| Crystal | Space group | System | Functional | Remark | Fermi contact hyperfine parameter a of ¹¹⁵In [MHz] | ¹¹⁵In anisotropic HF coupling A_aniso (A∥ = A_iso + 2A_aniso) [MHz] |
|---|---|---|---|---|---|---|
| bixbyite In2O3 | Ia-3 | Si(In)-O(i) complex, charge 0, spin 1/2, on the In site with 6 O at a mean 2.19 Å, about C1 symmetry, nucleus: In with 6 O at 2.07 to 2.28 Å, 2.07 Å from the atom with the most spin | PBEsol on HSE06 geometries | this charge is never the stable one; the isotropic part lacks core polarization | -95.4 | -1.81 |
| InGaZnO4 | P2/m | Va(In), Ga and Zn ordered in rows, charge 0, spin 1/2, on the In site with 6 O at a mean 2.19 Å, about C1 symmetry, nucleus: In with 6 O at 2.08 to 2.39 Å, 3.13 Å from the atom with the most spin | hybrid DFT (HSE06) | the state is in doubt; the isotropic part lacks core polarization | -21.1 | -0.29 |
| zinc-blende InP | F-43m | vacancy of In, charge 0, spin 1/2, about Cs symmetry, nucleus: In with 3 P at 2.59 to 2.70 Å and 1 In at 3.09 Å, 3.65 Å from the atom with the most spin, mean of 2 alike | DD-PBE0 on HSE06 geometries | a lower, rearranged state exists; the state is in doubt; the isotropic part lacks core polarization | 472 | 17.9 |